Computed values

Compound & Method & Remark & hop frequency per pathway in the easiest direction at 25 °C [s⁻¹] & hop frequency per pathway in the easiest direction at 100 °C [s⁻¹] & hop frequency per pathway in the easiest direction at 250 °C [s⁻¹] & hop frequency per pathway in the easiest direction at 400 °C [s⁻¹] \\
\hline
a single Mn adatom on Rh(100) & transition-state theory on RPBE with r²SCAN+rVV10's prefactor & the same calculation in r2SCAN+rVV10 missed its lab check on barriers & 330 & 34000 & 6.7e+06 & 1.2e+08 \\